Simulation summary

Calculations on the band of the O-H stretch of weakly hydrogen-bonded OH bonded to Si (the lower in wavenumber of 2 such; one mode per cell) at the reacting site after the step Sn-O-H* + HfCl4 → Sn-O-HfCl3* + HCl (earlier: SnCl4 binds at O-H and loses Cl as HCl, then H2O replaces the grafted group's Cl with OH, releasing HCl (three times)) on α-cristobalite SiO2(101) with 4.9 single silanols per nm² (1.6 nm² cell) with r2SCAN+rVV10 (remark: such values missed their lab check in r2SCAN+rVV10; the product may have lower forms) yield a harmonic wavenumber of 3699 cm^-1 and a harmonic frequency of the deuterated isotopologue (D replacing H) of 2694 cm^-1.